Calculated properties

Within DFT-r2SCAN, Au₈Ag₃ [C2/m] is found to have a Debye temperature from elastic constants of 163.4 K.
Within DFT-PBEsol, Rb₂SnBr₂I₂ [I4/mmm] is found to have a Debye temperature from elastic constants of 115.7 K.
LaNbP₂ [R-3m] (at the lattice parameters of LaHfP₂) was studied in DFT-PBEsol, where its Debye temperature from elastic constants equals 381.6 K.
Ag₂CdCl₄ [C2/m] was studied in DFT-PBEsol, where its Debye temperature from elastic constants equals 160.9 K.
Within PET-MAD-S 1.6+D3(BJ) (machine-learned potential), InAl₅P₆ [C222] is found to have a Debye temperature from elastic constants of 468.8 K.
CSi₇ [P-4m2] was studied in GFN1-xTB (tight binding), where its Debye temperature from elastic constants equals 605.4 K.
Within DFT-r2SCAN, Al₆Ge₅ [R-3c] is found to have a Debye temperature from elastic constants of 432.0 K.
Within BLYP, LaInSeTe [R3m] is found to have a Debye temperature from elastic constants of 150.6 K.
MgSc₂Ru [P4/mmm] was studied in DFT-PBEsol, where its Debye temperature from elastic constants equals 357.0 K.
Within DFT-r2SCAN, KTlIn₂Cl₄ [P2/m] is found to have a Debye temperature from elastic constants of 134.0 K.
LuNi₂TaO₆ [R3] was studied in CAM-B3LYP, where its Debye temperature from elastic constants equals 467.4 K.
In₃AlP₂Sb₂ [Amm2] was studied in PET-OMAD-S (machine-learned potential), where its Debye temperature from elastic constants equals 240.0 K.
Within DFT-PBEsol, CsCaSbCl₆ [P312] is found to have a Debye temperature from elastic constants of 131.4 K.
Within DFT-r2SCAN, ScIrCoSi [F-43m] is found to have a Debye temperature from elastic constants of 391.9 K.
Within DFT-HSE06, MgCdTe₂ [P4/mmm] is found to have a Debye temperature from elastic constants of 236.6 K.
Within DFT-r2SCAN, Sr2LuSbO6 [C2/m] is found to have a Debye temperature from elastic constants of 458.2 K.
Within DFT-r2SCAN, BaAl₂Hf₂O₈ [P-3] (at the lattice parameters of BaAl₂Ti₂O₈) is found to have a Debye temperature from elastic constants of 254.7 K.
YTaN2O [P4mm] (at 10 GPa) was studied in DFT-HSE06, where its Debye temperature from elastic constants equals 423.6 K.
KBaAs [P-62m] was studied in DFT-PBEsol, where its Debye temperature from elastic constants equals 191.2 K.
Mg2SnS4 [I-42m] was studied in DFT-PBEsol, where its Debye temperature from elastic constants equals 234.2 K.
Mo₂RhAl [P4/mmm] (at the lattice parameters of Mo₂RhCo) was studied in DFT-PBEsol, where its Debye temperature from elastic constants equals 485.0 K.
Within DFT-r2SCAN, Hf3Co4Al [R-3m] (on the lattice of Hf3Ru4Al) is found to have a Debye temperature from elastic constants of 360.9 K.
wurtzite silicon carbide was studied in DFT-r2SCAN, where its Debye temperature from elastic constants equals 1191 K. When SiC (3C, F-43m) is measured, the Debye temperature is 1200 K (quoted as acoustic-phonon Debye temperature, approximate).
PbAuF₅ [P-1] was studied in PBE0+SOC, where its Debye temperature from elastic constants equals 135.2 K.
Within DFT (LDA), Li₂HgSiS₂Se₂ [Fmm2] is found to have a Debye temperature from elastic constants of 233.9 K.
Within DFT-r2SCAN, Sr2BiI [R-3m] is found to have a Debye temperature from elastic constants of 155.9 K.
Within DFT-PBEsol, CaRhInSn [Cmc2₁] (at 2 GPa) is found to have a Debye temperature from elastic constants of 273.9 K.
Within DFT-PBEsol, Fr2NaLiSe2 [P-4m2] is found to have a Debye temperature from elastic constants of 146.0 K.
SrLi₂Ni [Cmcm] was studied in DFT-PBEsol, where its Debye temperature from elastic constants equals 260.6 K.
Within DFT-HSE06, Mg₃MnO₄ [Cmmm] is found to have a Debye temperature from elastic constants of 801.9 K.
CsCl-type iron rhodium was studied in vdW-DF-cx, where its Debye temperature from elastic constants equals 395.8 K.
Within DFT-PBEsol, SrCuBi [P-6m2] is found to have a Debye temperature from elastic constants of 213.4 K.